Calculated properties

Formula	Symmetry	Case	Theory	Result
trigonal SnSSe	No. 156	-	PBE+D3(BJ)	formation energy -0.44 eV per atom
monoclinic Ag3CuNi2Sn2	No. 6	+2% [001] uniaxial strain	r2SCAN	average volume per atom 16.0 Å³ per atom